Calculated properties

According to DFT-PBEsol, the band of the rock of CH2 bonded to C and N (mixed with the rock of CH3 bonded to C; rock of CH3 bonded to N; the higher in wavenumber of 2 such; one mode per cell) at the reacting site after the step O-H* + Hf(NEtMe)4 → O-Hf(NEtMe)3* + HNEtMe on Si(100)-(2×1), with one OH and one H on each dimer, and every OH on the same side of the row (1.2 nm² cell) (remark: the product may have lower forms) has a harmonic wavenumber of 1110 cm-1. According to HISS, an Al_Hf-H_i pair in monoclinic hafnium dioxide (total magnetization (μB): 1 for q = -1, 0 for q = -2, metastable minimum for q = -2) (remark: one charge is never the lowest (negative U); a lower electronic state was found; depends on the cell's size; the host also self-traps holes; such values missed their lab check) has an emission width at 0 K (hole capture at charge -2) of 0.51 eV. At the ωB97M-V//ωB97X-D3(BJ) level, the gas-phase dissociative ionization e⁻ + BCl2(OtBu) → BCl2 + OtBu⁺ (rearranged) + 2 e⁻ (remark: not checked against measurements) shows a thermochemical threshold energy at 0 K of 11.72 eV. At the rev-vdW-DF2 level, Al(111) with one top-layer Al atom replaced by B (B shifts off the site during geometry optimization) shows a height of B above the clean surface's top atoms of -1.18 Å, a displacement of B from the lattice site of 2.03 Å, a distance from B to the nearest Al of 2.11 Å, a Bader charge of B of -2.88 e and a largest displacement of a host atom of 0.15 Å. According to PBE0-D3(BJ)//ωB97X-D3(BJ), the gas-phase dissociative ionization e⁻ + Rh(hfac)(CO)2 → Rh(hfac)(CO)⁺ + CO + 2 e⁻ (hfac: hexafluoroacetylacetonato) (remark: not checked against measurements) has a thermochemical threshold energy at 0 K of 10.69 eV. According to ωB97M-V/SMD//B3LYP-D4, acid hydrolysis of the Ta–O bond in the Ta2O5 cluster model TaO(OH)2-OTaO(OH)2 by aqueous H3O⁺ (hydrolysis in 1 M etchant with 4 extra explicit solvent waters) (remark: this method missed its lab check; the metal has fewer neighbors than in many solids, so may react far more easily than its film; the metal may hold too few waters; ωB97M-V's barriers on metals are below measured ones; forms with a further bridge, which can be much lower, were left out) has a Gibbs energy barrier at 25 °C (largest rise from the reactants or any minimum reached first) of 71.0 kJ/mol and a log10 of the Eyring rate per bond in s⁻¹ (25 °C, 1 mol/L of etchant) of 0.4. At the r²SCAN with a full core hole level, an O atom (neighbours Ga at 1.95 Å (which has 4 O), Zn at 2.04 Å (4 O), Zn at 2.07 Å (5 O), In at 2.10 Å (5 O)) in amorphous InGaZnO4 (melt-quench model no. 1, without defects, 1 eV smearing, energy calibration from the experimental ZnO peak position) (remark: such values missed their lab check; a learned potential made the glass) shows an onset of the O K-edge absorption (where the cross-section reaches 0.25 Mb) of 531.98 eV, a centroid of the O K-edge absorption (over 528 to 548 eV) of 538.54 eV, a peak energy of the O K-edge absorption (1st of 3 peaks) of 534.9 eV, a peak energy of the O K-edge absorption (2nd of 3 peaks) of 538.7 eV and a peak energy of the O K-edge absorption (3rd of 3 peaks) of 540.0 eV. At the rev-vdW-DF2 level, Si-doped Mo(100) (one substitutional dopant, site 4.6 Å below the surface) shows a height of Si above the clean surface's top atoms of -4.60 Å, a displacement of Si from the lattice site of 0.01 Å, a distance from Si to the nearest Mo of 2.71 Å, a Bader charge of Si of -0.42 e and a largest displacement of a host atom of 0.07 Å. At the CCSD(T)//ωB97X-D3(BJ) level, the gas-phase dissociative electron attachment e⁻ + B(SiH3) → B + SiH3⁻ (remark: not checked against measurements; a structure keeps a stray imaginary mode) shows a thermochemical threshold energy at 0 K of 1.15 eV. According to r²SCAN-D4//ωB97X-D3(BJ), the gas-phase dissociative electron attachment e⁻ + Zr(MeCp)Me → Zr(MeCp)⁻ + CH3 (remark: not checked against measurements) has a thermochemical threshold energy at 0 K of 2.21 eV. At the DFT (LDA) level, a parallel bilayer of BN sliding from Ab Bc to Ab Ca stacking (at -4% biaxial strain, sites lettered from the bottom, anions in capitals) (remark: not checked against measurements) shows a 2D elastic constant C11 of one layer of 382.7 N/m and a 2D elastic constant C12 of one layer of 132.5 N/m. At the a collision-limit estimate on CCSD(T)//PBE0-D3(BJ) level, the gas-phase reaction AlH2(CF3) → AlH2 + CF3 (remark: not checked against measurements) shows a log10 of an upper bound on the high-pressure rate constant in s⁻¹ (200 °C) of -19.2, a log10 of an upper bound on the high-pressure rate constant in s⁻¹ (300 °C) of -12.8 and a log10 of an upper bound on the high-pressure rate constant in s⁻¹ (400 °C) of -8.4. According to DFT-r2SCAN, rs-Al0.67Sc0.33N doped with 2.08 cation% Be and 2.08 anion% O (σ = 0, single SQS configuration, Al31Sc16BeN47O) (remark: not checked against measurements) has a lattice constant a of 4.217 Å. At the a collision-limit estimate on CCSD(T)//PBE0-D3(BJ) level, the gas-phase reaction ZnHCl → ZnCl + H (remark: not checked against measurements) shows a log10 of an upper bound on the high-pressure rate constant in s⁻¹ (200 °C) of -21.2, a log10 of an upper bound on the high-pressure rate constant in s⁻¹ (300 °C) of -14.6 and a log10 of an upper bound on the high-pressure rate constant in s⁻¹ (400 °C) of -10.0. At the LAK + Landauer transport level, H interstitial at the asymmetric 70° (10 -6 -4 1)/(8 -6 -2 -9) grain boundary in hcp Ru (site ranked 80 of 112 by stability with a machine-learned interatomic potential (1 = most stable), 0.99 solute atoms/nm²) (remark: the same calculation in r2SCAN missed its lab check on pure metals' clean boundaries) shows a specific resistance added to the clean boundary's of 0.095 fΩ m², a specific resistance of 0.860 fΩ m², a mean electron reflection probability (incident from the (10 -6 -4 1) grain) of 54.9 %, a mean electron reflection probability (incident from the (8 -6 -2 -9) grain) of 60.3 % and a Landauer conductance per area of 0.6697 ×10¹⁵ S/m². At the HSE06 ΔSCF on r²SCAN+rVV10 geometries level, a C atom (in a molecule with no bond to the surface; bonded to 3 H and C; one of 2 alike) of intact adsorbed acetylacetone (enol) on a-SiO2 (4.1 OH/nm²) (adsorbate coverage of 0.69 per nm²) (remark: not checked against measurements; one small patch, and a learned potential made the glass; the surface is metastable, as it has a lower form) shows a core-level C 1s binding-energy shift (relative to C bonded to 3 H and C in gaseous Hacac, 1.50 Å from its heavy neighbour) of -0.27 eV.